inverse Heusler Fe2CoSi (space group No. 216) | PET-OMat-S (machine-learned potential) (remark: without LO-TO splitting) | ω_max(Γ) 319 1/cm
NbSi2C3 (space group P63mc) | hybrid DFT (HSE06) | cell volume per atom 12 Å³/atom
Y2CuAl (space group No. 123) | HSE12s | calculated electronic band gap 0.0 eV
NbNiCuAl (space group No. 187) | optB88-vdW | cell volume per atom 14 Å³/atom
Li2BeSnSe4 (space group No. 82) | DFT (r2SCAN) (remark: doubtful) | conduction-band effective mass 0.36 m0
Bi2Si2O7 (space group C2/m) | PBEsol+D3(BJ) | conduction-band effective mass 0.67 m0
CdHg4SSe4 (space group No. 44) | PET-OMAD-S (machine-learned potential) (remark: without LO-TO splitting) | ω_max(Γ) 230 1/cm
cadmium cyanamide (CdCN2) (space group No. 166), -0.5% equibiaxial strain in (0001) | MN12-SX | calculated lowest direct bandgap 3.329 eV
ordered HfSi0.5Ge0.5 (space group No. 38) | DFT (r2SCAN) | theoretical density 10.89 g/cm³ | ⟨d_NN⟩ 2.598 Å | a-axis length 3.771 Å | b-axis length 3.736 Å | c-axis lattice parameter 9.905 Å | average distance from the Hf site to its 7 nearest neighbors 2.779 Å
Rb2CdZrO4 (space group I-4) | hybrid DFT (HSE06) (remark: without LO-TO splitting) | ω_max(Γ) 745 1/cm
TiSTe (space group No. 164), -3% equibiaxial strain in (0001) | HSEsol | calculated electronic band gap 0.0 eV
wurtz-kesterite copper zinc silicon sulfide, uniaxial ε_[100] = +2%, ε_⊥ = 0 | DFT (PBEsol) | energy difference ΔE with respect to the unstrained lattice 3.821 meV per atom | uniaxial stress (tension positive) 3.437 GPa
CdI2-type nickel dioxide, [1-100] axis strained uniaxially by -1.6% | DFT-LDA (remark: doubtful: it relaxed to a cell whose proportions differ from the given one's by over 8%; without LO-TO splitting) | ω_max(Γ) 669 1/cm
GaInS2 (space group R3m) | DFT (r2SCAN) (remark: without LO-TO splitting) | ω_max(Γ) 272 1/cm
A15 V3Pb | DFT (r2SCAN) | heat of formation 0.2 eV/atom
Ca3AlGa2Si2NbO14 (space group No. 5) | DFT (PBEsol) | cell volume per atom 12 Å³/atom